Calculated properties

GGA-PBEsol run on Sc2SiTe (R-3m) finished: formation energy from the elements = -0.98 eV/atom